At the r2SCAN level, the (100) Ag2Se surface (Pnma) (thickness t = 10.5 Å) (remark: doubtful: the cells may differ in a second way, such as a distortion that only some of them made, so their differences needn't come from the stated change) shows an electron affinity of 4.77 eV.

According to HSE06, the (010) ordered PbS0.2Se0.4Te0.4 surface (C2/m) (thickness t = 4.4 Å) has an electron affinity of 3.11 eV.

At the mBEEF level, a (10-10)-oriented film of AlSiO3 (≈8-Å-thick layer with the outermost O substituted by Te, indices in the ordered crystal's lattice basis) shows an electron affinity of 3.00 eV.

At the r2SCAN level, a (100)-oriented film of KGeF3 (≈14-Å-thick layer with the outermost K substituted by Rb, indices in the ordered crystal's lattice basis) shows an electron affinity of 1.03 eV.

According to r2SCAN, the (100) Ba4SbTe2Br surface (I4/mmm) (thickness t = 3.4 Å) has an electron affinity of 1.84 eV.

At the vdW-DF-C09 level, the (11-20) ordered Mg0.8Cd0.2Te surface (R3m) (thickness t = 6.8 Å) shows an electron affinity of 3.26 eV.

According to HSEsol, the (010) HgSr2AsSb surface (Cmc21) (thickness t = 16.7 Å) has an electron affinity of 2.19 eV.

At the HSE06 level, the (100) surface of tetragonal TlS (I4/mcm) (11.5 Å film) shows an electron affinity of 4.34 eV.

According to HSE12s, the (010) SnGe4Si surface (Cm) (d_slab = 8.2 Å, hydrogen termination) has an electron affinity of 3.08 eV.

At the r2SCAN level, the (110) GeTe2 surface (I-42d) (thickness t = 20.5 Å) shows an electron affinity of 4.77 eV.

At the MS-B86bl level, the (001) Nb2ScO6 surface (P21/c) (thickness t = 11.3 Å) shows an electron affinity of 3.94 eV.

At the HISS level, the (110) Bi2MgSr2 surface (Cmc21) (thickness t = 4.7 Å) shows an electron affinity of 2.59 eV.